{"formula": "film of Nb3Ge(100) on Ba3GeO(010)", "xc": "r²SCAN+rVV10", "remark": "this method failed a lab check: work of separation", "work of separation [J/m²]": 1.73}
{"formula": "Al3Tc on an a-ZrO2 substrate", "xc": "r²SCAN with HSE06 band edges", "remark": "a learned potential made the glass; doubtful", "hole barrier [eV]": 4.24}
{"formula": "MoO3(100) deposited on MgH2(110)", "xc": "r²SCAN+rVV10 with HSE06 band edges", "valence offset (film less substrate) [eV]": -2.27, "conduction offset (film less substrate) [eV]": -3.94}
{"formula": "Cmcm MgTi2O5(001) on R-3m KNdS2(0001)", "xc": "r²SCAN+rVV10", "work of separation [J/m²]": 0.297, "shortest distance across [Å]": 2.63, "interface dipole [eV]": 1.76}